Simulation summary

m-zirconium oxide, Fe incorporated on the Zr sublattice (FeZr), charge -2, spin 2, about C1 symmetry, nucleus: O with 2 Zr at 2.00 to 2.03 Å and 1 Fe at 2.15 Å, 2.15 Å from the atom with the most spin by DD-PBE0 on HSE06 geometries → ¹⁷O Fermi contact term -9.08 MHz, A_dip(¹⁷O) (A∥ = A_iso + 2A_dip) -1.99 MHz, ¹⁷O quadrupole coupling constant -0.39 MHz, net unpaired spin inside the atomic Voronoi polyhedron 0.052 electrons
hydroxylated m-HfO2(-111) (2.3 terminal OH, 2.3 bridging OH and 2.3 H2O per nm²), reaction O-H* + InMe3 → O-InMe2* + CH4 (first ligand exchange), surface supercell of 1.31 nm² by transition-state theory on HSE06-D3(BJ)//r2SCAN+rVV10 (remark: r2SCAN+rVV10 missed its lab check on barriers) → lg(r/s⁻¹) per free surface site, gas → TS, 1 Torr, 300 °C 3.9, lg(r/s⁻¹) per free surface site, gas → TS, 1 Torr, 400 °C 3.3
TaC (tantalum monocarbide) (Fm-3m, No. 225), Ca diffusion via vacancies, occupying the Ta lattice site, associated with a missing Ta atom by DFT (r2SCAN) (remark: not checked against measurements; a saddle isn't fully relaxed; activation energies built on it missed their lab check) → E_m (3D) 5.43 eV, E_saddle,max (solute hops) − E_min (solute–vacancy pair) 4.27 eV
the reaction Ru(acac)3* → Ru(acac)2* + acac* on Al-terminated RuAl(100) precovered with 14.9 Al per nm², 1.61 nm² cell, acac: acetylacetonate by optB88-vdW//rev-vdW-DF2 (remark: the same calculation in rev-vdW-DF2 missed its lab check on clean surfaces' barriers; the layer is metastable) → forward activation barrier from the adsorbed reactant 0.34 eV, transition-state energy relative to the gas-phase reactant -3.92 eV